Calculated properties

GGA-PBEsol predicts that Fe3C-type Pt3Si (r2SCAN structure, axes c < a < b) has a Sharvin conductance per unit area through the (001) plane of 0.253 ×10¹⁵ S/m², a Sharvin conductance per unit area through the (100) plane of 0.228 ×10¹⁵ S/m², a Sharvin conductance per unit area through the (010) plane of 0.292 ×10¹⁵ S/m², a Sharvin conductance per unit area through the (110) plane of 0.254 ×10¹⁵ S/m², a Sharvin conductance per unit area through the (101) plane of 0.244 ×10¹⁵ S/m² and a Sharvin conductance per unit area through the (011) plane of 0.267 ×10¹⁵ S/m².
GGA-PBEsol gives PtMgSr (Pnma) (r2SCAN structure, axes b < a < c) a Sharvin conductance per unit area through the (001) plane of 0.295 ×10¹⁵ S/m², a Sharvin conductance per unit area through the (100) plane of 0.285 ×10¹⁵ S/m², a Sharvin conductance per unit area through the (010) plane of 0.341 ×10¹⁵ S/m², a Sharvin conductance per unit area through the (110) plane of 0.354 ×10¹⁵ S/m², a Sharvin conductance per unit area through the (101) plane of 0.286 ×10¹⁵ S/m² and a Sharvin conductance per unit area through the (011) plane of 0.343 ×10¹⁵ S/m².
GGA-PBEsol predicts that Pd4SrB (Pnma) (r2SCAN structure, axes b < a < c) has a Sharvin conductance per unit area through the (001) plane of 0.230 ×10¹⁵ S/m², a Sharvin conductance per unit area through the (100) plane of 0.415 ×10¹⁵ S/m², a Sharvin conductance per unit area through the (010) plane of 0.287 ×10¹⁵ S/m², a Sharvin conductance per unit area through the (110) plane of 0.343 ×10¹⁵ S/m², a Sharvin conductance per unit area through the (101) plane of 0.380 ×10¹⁵ S/m² and a Sharvin conductance per unit area through the (011) plane of 0.280 ×10¹⁵ S/m².
LAK predicts that orthorhombic platinum monogermanide (r2SCAN structure, axes b < a < c) has a Sharvin conductance per unit area through the (111) plane of 0.425 ×10¹⁵ S/m².
TASK gives γ-TiCu (P4/nmm) (remark: not checked against measurements) a Sharvin conductance per unit area through the (001) plane of 0.466 ×10¹⁵ S/m², a Sharvin conductance per unit area through the (100) plane of 0.713 ×10¹⁵ S/m², a Sharvin conductance per unit area through the (110) plane of 0.683 ×10¹⁵ S/m², a Sharvin conductance per unit area through the (101) plane of 0.682 ×10¹⁵ S/m², a Sharvin conductance per unit area through the (111) plane of 0.666 ×10¹⁵ S/m² and an average Sharvin conductance per unit area over all plane orientations of 0.642 ×10¹⁵ S/m².
HSE predicts that NiLaAsO (P4/nmm) (r2SCAN structure) has a Sharvin conductance per unit area through the (001) plane of 0.0385 ×10¹⁵ S/m², a Sharvin conductance per unit area through the (100) plane of 0.546 ×10¹⁵ S/m², a Sharvin conductance per unit area through the (110) plane of 0.502 ×10¹⁵ S/m², a Sharvin conductance per unit area through the (101) plane of 0.489 ×10¹⁵ S/m² and a Sharvin conductance per unit area through the (111) plane of 0.474 ×10¹⁵ S/m².
r²SCAN gives Re3B (Cmcm) (remark: not checked against measurements; the lattice has imaginary phonons at 295 K in one or more functionals) a Sharvin conductance per unit area through the (111) plane of 0.912 ×10¹⁵ S/m² and an average Sharvin conductance per unit area over all plane orientations of 0.804 ×10¹⁵ S/m².
LAK gives ScPd2Ga (Fm-3m) (r2SCAN structure) (remark: the lattice has imaginary phonons at 295 K in one or more functionals) a Sharvin conductance per unit area through the (001) plane of 0.721 ×10¹⁵ S/m², a Sharvin conductance per unit area through the (110) plane of 0.793 ×10¹⁵ S/m² and a Sharvin conductance per unit area through the (111) plane of 0.848 ×10¹⁵ S/m².
r²SCAN with spin–orbit coupling predicts that Na2CdSn (P63/mmc) (r2SCAN structure) (remark: its Fermi surface is small, so slight doping could change this greatly) has a Sharvin conductance per unit area through the (0001) plane of 0.0136 ×10¹⁵ S/m², a Sharvin conductance per unit area through the (10-10) plane of 0.0393 ×10¹⁵ S/m², a Sharvin conductance per unit area through the (11-20) plane of 0.0395 ×10¹⁵ S/m² and a Sharvin conductance per unit area through the (10-11) plane of 0.0369 ×10¹⁵ S/m².
r²SCAN with spin–orbit coupling gives CaRh2B2 (Fddd) (r2SCAN structure, axes a < b < c) a Sharvin conductance per unit area through the (111) plane of 0.193 ×10¹⁵ S/m².
HSE gives Ta4AlC3 (P63/mmc) (r2SCAN structure) a Sharvin conductance per unit area through the (0001) plane of 0.353 ×10¹⁵ S/m², a Sharvin conductance per unit area through the (10-10) plane of 0.439 ×10¹⁵ S/m², a Sharvin conductance per unit area through the (11-20) plane of 0.446 ×10¹⁵ S/m² and a Sharvin conductance per unit area through the (10-11) plane of 0.439 ×10¹⁵ S/m².
LAK gives Pt3Ge2 (Cmcm) (r2SCAN structure, axes a < c < b) a Sharvin conductance per unit area through the (001) plane of 0.518 ×10¹⁵ S/m², a Sharvin conductance per unit area through the (100) plane of 0.735 ×10¹⁵ S/m², a Sharvin conductance per unit area through the (010) plane of 0.506 ×10¹⁵ S/m², a Sharvin conductance per unit area through the (110) plane of 0.716 ×10¹⁵ S/m², a Sharvin conductance per unit area through the (101) plane of 0.690 ×10¹⁵ S/m² and a Sharvin conductance per unit area through the (011) plane of 0.516 ×10¹⁵ S/m².
LAK gives AlNi2Lu2 (Immm) (r2SCAN structure, axes a < b < c) a Sharvin conductance per unit area through the (001) plane of 0.525 ×10¹⁵ S/m², a Sharvin conductance per unit area through the (100) plane of 0.673 ×10¹⁵ S/m², a Sharvin conductance per unit area through the (010) plane of 0.343 ×10¹⁵ S/m², a Sharvin conductance per unit area through the (110) plane of 0.593 ×10¹⁵ S/m², a Sharvin conductance per unit area through the (101) plane of 0.687 ×10¹⁵ S/m² and a Sharvin conductance per unit area through the (011) plane of 0.406 ×10¹⁵ S/m².
HSE predicts that SnZnLa (P63/mmc) (r2SCAN structure) has a Sharvin conductance per unit area through the (0001) plane of 0.0706 ×10¹⁵ S/m², a Sharvin conductance per unit area through the (10-10) plane of 0.105 ×10¹⁵ S/m², a Sharvin conductance per unit area through the (11-20) plane of 0.106 ×10¹⁵ S/m² and a Sharvin conductance per unit area through the (10-11) plane of 0.106 ×10¹⁵ S/m².
r²SCAN with spin–orbit coupling predicts that In2NiCa (Cmcm) (r2SCAN structure, axes a < c < b) has a Sharvin conductance per unit area through the (001) plane of 0.576 ×10¹⁵ S/m², a Sharvin conductance per unit area through the (100) plane of 0.517 ×10¹⁵ S/m², a Sharvin conductance per unit area through the (010) plane of 0.367 ×10¹⁵ S/m², a Sharvin conductance per unit area through the (110) plane of 0.505 ×10¹⁵ S/m², a Sharvin conductance per unit area through the (101) plane of 0.532 ×10¹⁵ S/m² and a Sharvin conductance per unit area through the (011) plane of 0.537 ×10¹⁵ S/m².
r²SCAN gives Mo5Ge3C (P63/mcm) (r2SCAN structure) a Sharvin conductance per unit area through the (0001) plane of 0.681 ×10¹⁵ S/m², a Sharvin conductance per unit area through the (10-10) plane of 0.368 ×10¹⁵ S/m², a Sharvin conductance per unit area through the (11-20) plane of 0.373 ×10¹⁵ S/m² and a Sharvin conductance per unit area through the (10-11) plane of 0.575 ×10¹⁵ S/m².
GGA-PBEsol gives IrLaAs (I41md) (r2SCAN structure) a Sharvin conductance per unit area through the (001) plane of 0.282 ×10¹⁵ S/m², a Sharvin conductance per unit area through the (100) plane of 0.327 ×10¹⁵ S/m², a Sharvin conductance per unit area through the (110) plane of 0.385 ×10¹⁵ S/m², a Sharvin conductance per unit area through the (101) plane of 0.338 ×10¹⁵ S/m² and a Sharvin conductance per unit area through the (111) plane of 0.386 ×10¹⁵ S/m².
r²SCAN predicts that Al3Hf3C5 (P63/mmc) (r2SCAN structure) has a Sharvin conductance per unit area through the (0001) plane of 0.0349 ×10¹⁵ S/m², a Sharvin conductance per unit area through the (10-10) plane of 0.288 ×10¹⁵ S/m², a Sharvin conductance per unit area through the (11-20) plane of 0.288 ×10¹⁵ S/m² and a Sharvin conductance per unit area through the (10-11) plane of 0.287 ×10¹⁵ S/m².
HSE predicts that La2PI2 (P-3m1) (r2SCAN structure) (remark: without dispersion, so weakly bound layers or chains may lie too far apart) has a Sharvin conductance per unit area through the (0001) plane of 0.0262 ×10¹⁵ S/m², a Sharvin conductance per unit area through the (10-10) plane of 0.249 ×10¹⁵ S/m², a Sharvin conductance per unit area through the (11-20) plane of 0.252 ×10¹⁵ S/m² and a Sharvin conductance per unit area through the (10-11) plane of 0.236 ×10¹⁵ S/m².
HSE predicts that C15 Ni2Sc (r2SCAN structure) has a Sharvin conductance per unit area through the (001) plane of 0.501 ×10¹⁵ S/m², a Sharvin conductance per unit area through the (110) plane of 0.513 ×10¹⁵ S/m² and a Sharvin conductance per unit area through the (111) plane of 0.522 ×10¹⁵ S/m².
LAK predicts that Al3La2Ge4 (Cmce) (r2SCAN structure, axes a < c < b) has a Sharvin conductance per unit area through the (111) plane of 0.314 ×10¹⁵ S/m².
r²SCAN with spin–orbit coupling predicts that Ga3Pd5 (Pbam) (r2SCAN structure, axes c < a < b) has a Sharvin conductance per unit area through the (111) plane of 0.445 ×10¹⁵ S/m².
LAK gives Na2Tl (C2221) (r2SCAN structure, axes a < c < b) a Sharvin conductance per unit area through the (001) plane of 0.0617 ×10¹⁵ S/m², a Sharvin conductance per unit area through the (100) plane of 0.0608 ×10¹⁵ S/m², a Sharvin conductance per unit area through the (010) plane of 0.0578 ×10¹⁵ S/m², a Sharvin conductance per unit area through the (110) plane of 0.0605 ×10¹⁵ S/m², a Sharvin conductance per unit area through the (101) plane of 0.0625 ×10¹⁵ S/m² and a Sharvin conductance per unit area through the (011) plane of 0.0626 ×10¹⁵ S/m².
r²SCAN with spin–orbit coupling gives Y4C5 (Pbam) (r2SCAN structure, axes c < a < b) a Sharvin conductance per unit area through the (001) plane of 0.395 ×10¹⁵ S/m², a Sharvin conductance per unit area through the (100) plane of 0.289 ×10¹⁵ S/m², a Sharvin conductance per unit area through the (010) plane of 0.308 ×10¹⁵ S/m², a Sharvin conductance per unit area through the (110) plane of 0.310 ×10¹⁵ S/m², a Sharvin conductance per unit area through the (101) plane of 0.392 ×10¹⁵ S/m² and a Sharvin conductance per unit area through the (011) plane of 0.399 ×10¹⁵ S/m².
GGA-PBEsol gives CdAuSr (Pnma) (r2SCAN structure, axes b < a < c) a Sharvin conductance per unit area through the (001) plane of 0.374 ×10¹⁵ S/m², a Sharvin conductance per unit area through the (100) plane of 0.359 ×10¹⁵ S/m², a Sharvin conductance per unit area through the (010) plane of 0.447 ×10¹⁵ S/m², a Sharvin conductance per unit area through the (110) plane of 0.460 ×10¹⁵ S/m², a Sharvin conductance per unit area through the (101) plane of 0.365 ×10¹⁵ S/m² and a Sharvin conductance per unit area through the (011) plane of 0.446 ×10¹⁵ S/m².
LAK predicts that Sn6Zn3Ca2 (Cmcm) (r2SCAN structure, axes c < a < b) has a Sharvin conductance per unit area through the (111) plane of 0.241 ×10¹⁵ S/m².
LAK gives Ti6Si2B (P-62m) (r2SCAN structure) a Sharvin conductance per unit area through the (0001) plane of 0.722 ×10¹⁵ S/m², a Sharvin conductance per unit area through the (10-10) plane of 0.239 ×10¹⁵ S/m², a Sharvin conductance per unit area through the (11-20) plane of 0.249 ×10¹⁵ S/m² and a Sharvin conductance per unit area through the (10-11) plane of 0.633 ×10¹⁵ S/m².
HSE gives L12 lanthanum tristannide (remark: not checked against measurements; the lattice has imaginary phonons at 295 K in one or more functionals) a Sharvin conductance per unit area through the (001) plane of 0.784 ×10¹⁵ S/m², a Sharvin conductance per unit area through the (110) plane of 0.765 ×10¹⁵ S/m², a Sharvin conductance per unit area through the (111) plane of 0.761 ×10¹⁵ S/m² and an average Sharvin conductance per unit area over all plane orientations of 0.776 ×10¹⁵ S/m².
r²SCAN predicts that RhB (rhodium monoboride) (P63/mmc) (r2SCAN structure) has a Sharvin conductance per unit area through the (0001) plane of 0.488 ×10¹⁵ S/m², a Sharvin conductance per unit area through the (10-10) plane of 0.348 ×10¹⁵ S/m², a Sharvin conductance per unit area through the (11-20) plane of 0.355 ×10¹⁵ S/m² and a Sharvin conductance per unit area through the (10-11) plane of 0.418 ×10¹⁵ S/m².
GGA-PBEsol predicts that SnAuCa (Imm2) (r2SCAN structure, axes a < b < c) has a Sharvin conductance per unit area through the (111) plane of 0.300 ×10¹⁵ S/m².
HSE predicts that Mo2Hf (P63/mmc) (r2SCAN structure) has a Sharvin conductance per unit area through the (0001) plane of 0.390 ×10¹⁵ S/m², a Sharvin conductance per unit area through the (10-10) plane of 0.454 ×10¹⁵ S/m², a Sharvin conductance per unit area through the (11-20) plane of 0.457 ×10¹⁵ S/m² and a Sharvin conductance per unit area through the (10-11) plane of 0.461 ×10¹⁵ S/m².
GGA-PBEsol predicts that Pd5In3 (Pbam) (r2SCAN structure, axes c < a < b) has a Sharvin conductance per unit area through the (111) plane of 0.476 ×10¹⁵ S/m².